At the LDA level, a (110)-oriented intermetallic Fe₂CuNi surface (space group #123) (3.6-Å-thick slab) shows a near-Fermi-level density of states (DOS, window half-width ≈ 0.2 eV) of 0.990 states/eV per atom, a spin polarization ratio near the Fermi energy of -70.66 % and a largest single-site spin moment (m_max) of 3.016 μ_B.
According to GGA-PBEsol, a neutral gallium vacancy (next to 6 La and 3 Mg) in intermetallic MgLaGa (space group #157) (calculated in a cell of 27 atoms) has a near-Fermi-level density of states (DOS, window half-width ≈ 0.4 eV) of 0.662 states/eV per atom.
At the GGA-PBE level, the (11-20) surface of WSi3C4 (space group P3m1) (4.7 Å film) shows a surface energy γ of 2.28 J/m².
At the PET-OMat-S (machine-learned potential) level, PdNiSeTe (space group #156) shows a formation energy of -0.26 eV/atom.